DFT results

| compound | case | method | ΔE_vac relative to the adsorbate-free surface [eV] |
|---|---|---|---|
| hydroxylated α-cristobalite SiO2(101) (single silanols, 4.9 OH/nm²) | intact adsorbed benzaldehyde, at a coverage of 0.61/nm² | r2SCAN on r2SCAN+rVV10 geometries | -0.47 |